Calculated properties

compound & symmetry & system & method & remark & result \\
\hline
Sc$_2$InP & R$\bar{3}$m, rhombohedral & - & MACE-MPA-0 (machine-learned potential) & - & lowest zone-centre optic mode frequency (negative when imaginary) 92.82 cm⁻¹ \\
V4TiC5 & R-3m & - & PET-OMat-S (machine-learned potential) & without LO-TO splitting & highest Γ-point phonon frequency 717 cm⁻¹ \\
TiRh$_2$Al$_5$ & P2/m, monoclinic & - & PBEsol & without LO-TO splitting & highest Γ-point phonon frequency 409 cm⁻¹ \\
cubic BaF$_{6}$Sn & Fm$\bar{3}$m, cubic & -1.6% biaxial strain parallel to (111) & HSE06 & - & calculated minimum direct energy gap 8.155 eV; energy difference ΔE with respect to the unstrained lattice 1.152 meV atom⁻¹; avg. in-plane stress (+ = tension) -0.403 GPa \\